Crystal	Symmetry	Case	Method	Remark	top zone-centre optical mode [cm-1]
TiNbMoCu	F-43m	+1% biaxial strain in the (001) plane	r²SCAN	without LO-TO splitting	237
Ca3Cu2	P-3m1	-	GGA-PBEsol	without LO-TO splitting	192
Ge2IrRu	Pmc21	-	SevenNet-l3i5 (machine-learned potential)	without LO-TO splitting	264
Co2FeGa	Fm-3m	+0.8% biaxial strain in the (001) plane	HSE06	without LO-TO splitting	256
MgS2Te4Zn5	P3m1	-	GGA-PBEsol	without LO-TO splitting	320
In2Ni	Fm-3m	+2% biaxial strain in the (001) plane, other dimensions held	r²SCAN	without LO-TO splitting	161
Ag2La3Ni	P4/mmm	-	GGA-PBEsol	without LO-TO splitting	114
L12 zirconium trialuminide	Pm-3m	at 3 GPa	SevenNet-0 (machine-learned potential)	without LO-TO splitting	284
HfPS	P4/nmm	-	SG4	without LO-TO splitting	380
Au2S4SiZn	I-4	-	GGA-PBEsol	without LO-TO splitting	468
BaSiO3	R-3m	-1.5% uniaxial strain along [1-100]	r²SCAN+D4	without LO-TO splitting	812
Cu3Te2	R32	-	PET-OMat-S (machine-learned potential)	without LO-TO splitting	194